InGaZnO4 (amorphous), Ga atom (neighbours O at 1.83, 1.84 and 1.84 Å; H at 1.71 Å; nearest metal Ga at 3.06 Å; 1.71 Å from the defect) at an O vacancy holding two H (charge +2; as one H on metal and a hydroxyl; the missing O was bonded to 2 Ga and 1 Zn; nearest metals Ga at 1.8 Å, Ga at 1.9 Å, Zn at 2.5 Å, Zn at 3.9 Å and Ga at 3.9 Å) by r2SCAN ΔSCF (remark: not checked against measurements; a learned potential made the glass; without the cell's charged background, about 0.2 eV higher per unit of positive charge) -> Ga 2p core-level shift (CLS) from the mean Ga binding energy in the pristine film 0.70 eV